Calculated properties

| Crystal | Symmetry | Theory | Remark | Formation energy [eV/atom] |
|---|---|---|---|---|
| trigonal SnVS$_{4}$ | P-3m1, trigonal | r2SCAN+rVV10 | doubtful: it includes the strain energy of another functional's geometry | -0.77 |
| ScAlO3 | C2/m | PBEsol | doubtful: it includes the strain energy of another functional's geometry | -3.25 |